First-principles data

r2SCAN ΔSCF on r2SCAN+rVV10 geometries run on Ir(111)-(2×2) with 0.25 ML of O in fcc sites, Br atom (bonded to Si) of intact adsorbed SiBr4, coverage 0.98 per nm² (remark: not checked against measurements; at best metastable, as a reacted form is lower) finished: BE(Br 3d5/2) + Φ(adsorbate-free surface) − BE(Br 3d5/2, Br bonded to Si in SiBr4 gas) = -1.92 eV, Br 3d5/2 BE shift, initial-state part (adsorbate-free surface WF added, reference: Br bonded to Si in gas-phase SiBr4) = 0.04 eV, Br 3d5/2 BE shift due to final-state effects, referenced to Br bound to Si in SiBr4 vapor (WF of the adsorbate-free surface added to the BE) = -1.96 eV